Crystal	System	Method	Average H–La bond length (3 bonds of the defect H, 70-site supercell, single k-point) [angstrom]	Average Al–O bond length (4 bonds of the defect Al, 70-site supercell, single k-point) [angstrom]
A-La<sub>2</sub>O<sub>3</sub>	Al–H complex (Al<sub>La</sub>–H<sub>i</sub>), charge state -1, Cs symmetry	PBEsol at r2SCAN's lattice	2.536	1.805